| Crystal | Space group | Case | Functional | Remark | Result | experimental value |
|---|---|---|---|---|---|---|
| TaNbO5 (tantalum niobium oxide) | Pm | +1.5% equibiaxial strain in (001) | GGA-PBEsol | doubtful | hole mass (harmonic mean over directions) 2.166 m_e | - |
| Na2WO4 | Fd-3m | +1.6% biaxial strain in the (001) plane | GGA-PBEsol | - | mean electron mass 0.55 electron masses | - |
| Al4BN6Sc | P3m1 | at the lattice parameters of YAl4BN6 | GGA-PBE | - | mean electron mass 1.45 electron masses | - |
| ZrMoN2 (zirconium molybdenum nitride) | P-6m2 | +1% equibiaxial strain in (10-10) | r²SCAN | - | lattice constant c 5.756 Å; density 8.039 g/cm³; mean distance to the nearest neighbour 2.188 Å; shortest distance from Mo to its first shell of neighbours 2.140 Å; longest distance from Mo to its first shell of neighbours 2.155 Å; strain normal to the (10-10) plane -0.777 % | - |
| Tl2Al5 intermetallic | C2/m | - | LDA | - | volume 20.2 Å³ per atom | - |
| InGaAlN3 (indium gallium aluminum nitride) | P3m1 | +2.25% equibiaxial strain in (0001) | GGA-PBEsol | - | lattice constant a 3.341 Å; lattice constant c 15.85 Å; density 5.494 g/cm³; mean distance to the nearest neighbour 1.969 Å; shortest distance from N to its first shell of neighbours 1.886 Å; longest distance from N to its first shell of neighbours 2.198 Å | - |
| Ti3Ta3Al2C4 | P-3m1 | - | PET-OMat-S (machine-learned potential) | - | bulk modulus 177 GPa | - |
| Co6Ge5SiZr | P-6m2 | - | rev-vdW-DF2 | doubtful: it includes the strain energy of another functional's geometry | energy of formation -0.39 eV per atom | - |
| 3C-SiC | F-43m | - | PET-MAD-S 1.6 (machine-learned potential) | doubtful: it includes the strain energy of another functional's geometry | energy of formation -0.34 eV per atom | formation enthalpy = -65.3 kJ/mol (cubic, beta, 298.15 K) |
| In2Te5 | I4/m | - | r2SCAN+D3(BJ) | - | calculated smallest direct gap 1.110 eV | - |
| ordered AlAs0.8Sb0.2 | I-4m2 | +0.5% equibiaxial strain in (001) | HSEsol | - | calculated band gap 1.76 eV | - |
| ordered In0.2Ga0.8P | I-4m2 | at the lattice parameters of InGa4As5 | GGA-PBEsol | - | mean electron mass 0.04 electron masses | - |